Computed values

compound  system  functional  remark  average initial-state O 1s core-level binding energy shift relative to the same atoms in the defect-free structure [eV]
amorphous InGaZnO4  10 O atoms (those within 4 Å of the defect) at interstitial H (charge -1; as H on metal; nearest metals Zn at 1.6 Å, Ga at 1.9 Å, Zn at 2.7 Å, Zn at 3.0 Å and Zn at 3.6 Å)  r2SCAN  not checked against measurements; a learned potential made the glass; usually not the lowest form at this charge; without the cell's charged background, about 0.2 eV higher per unit of positive charge  -0.17